{"compound": "orthorhombic Lu2Ru6Sn3W(011) slab", "space_group": "Immm", "method": "r²SCAN", "surface energy [J/m²]": 2.0}